DFT results

## La$_{2}$Ti$_{2}$O$_{7}$ pyrochlore, neutral Li interstitial (Li$_{i}$), 44-site supercell
DFT (r2SCAN) results
max. displacement of host atoms: 0.169 angstrom

## Al$_{2}$NP [R$\bar{3}$m], neutral O interstitial (O$_{i}$), 28-site supercell
DFT (r2SCAN) results
max. displacement of host atoms: 0.737 angstrom

## WSe2 [P63/mmc], neutral Li interstitial, under -4.5% of biaxial strain in the (0001) plane, 24-atom cell
PBE+D3(BJ) results
max. displacement of host atoms: 0.945 angstrom

## ordered Ga$_{0.5}$Al$_{0.5}$N [P3m1], neutral native Al interstitial (Al$_{i}$), biaxially strained by +2% in the (0001) plane, cell of 32 atoms
DFT-PBE results
max. displacement of host atoms: 1.292 angstrom